DFT results

Crystal, Case, Method, Hf-Ge distance at the transition state (a bond that the reaction forms) [Å], Cl-Ge distance at the transition state (a bond that the reaction forms) [Å], Hf-Cl distance at the transition state (a bond that the reaction breaks) [Å], Lower bound on the transition state's imaginary frequency [cm-1]
"bare Ge(100)-p(2×2), buckled-dimer reconstruction", "reaction HfCl4 → HfCl3* + Cl* (dissociative adsorption), 1.28 nm² supercell", r2SCAN+rVV10, 2.66, 2.23, 3.67, 30